We ran PBEsol on the (001) surface of wulfenite (PbMoO4) in I41/a (9.0 Å film) and found that its surface energy is 0.31 J/m2.
We ran r2SCAN on the (10-10) surface of AgCu2 in P-3m1 (9.3 Å film) and found that its surface energy is 1.20 J/m2.
We ran PBE on CuInSSe(010) surface in Cc, No. 9 (8.1 Å film) and found that its surface energy is 0.34 J/m2.
We ran PET-OMat-S (machine-learned potential) on Si₃C(110) surface in Imm2, No. 44 (12.9 Å film) and found that its surface energy is 1.41 J/m2.
When arsenopyrite-type CoSb₂(001) surface (11.5 Å film) is calculated with LDA (remark: doubtful), the surface energy is 1.15 J/m2.
We ran PBE on Nb(110) surface (9.4 Å film) and found that its surface energy is 2.08 J/m2. When Nb (Im-3m) is measured, the mean surface energy is 2.1 J/m² (high temperature, near melting point).
When HfZr₂S₆(112̄0) surface in P3̄m1, No. 164 (7.0 Å film) is calculated with r2SCAN, the surface energy is 0.13 J/m2.
When Cu(001) surface (5.5 Å film) is calculated with PBE, the surface energy is 1.45 J/m2. Experiment gives Cu (Fm-3m) a mean surface energy of 1.65 J/m².
When TiWC(112̄0) surface in P3m1, No. 156 (6.0 Å film) is calculated with PBEsol (remark: doubtful: it includes the strain energy of another functional's geometry), the surface energy is 3.64 J/m2.
We ran PBEsol on CsTlP₂S₆(100) surface in Imm2, No. 44 (10.6 Å film) and found that its surface energy is 0.10 J/m2.
We ran PBE+D3(BJ) on GaP(112̄0) surface in R3̄m, No. 166 (3.9 Å film) and found that its surface energy is 0.93 J/m2. In the lab, GaP (zinc-blende, F-43m) shows a surface energy of 1.9 J/m² ((110) face).
When fluorite-type NiSi₂(111) surface (12.4 Å film) is calculated with SevenNet-l3i5 (machine-learned potential), the surface energy is 0.96 J/m2.
When the (100) surface of Pb2Be2MgS5 in C2/m (6.4 Å film) is calculated with PBEsol (remark: doubtful: it includes the strain energy of another functional's geometry), the surface energy is 0.17 J/m2.
We ran SevenNet-0 (machine-learned potential) on CoMnAs₂(100) surface in Pmn2₁, No. 31 (3.4 Å film) and found that its surface energy is 0.74 J/m2.
We ran optB86b-vdW on HfMo(010) surface in Cmmm, No. 65 (9.8 Å film) (remark: doubtful: it includes the strain energy of another functional's geometry) and found that its surface energy is 1.91 J/m2.
When ordered In₀.₅Al₀.₅As(112̄0) surface in P3m1, No. 156 (8.3 Å film) is calculated with LDA, the surface energy is 0.65 J/m2.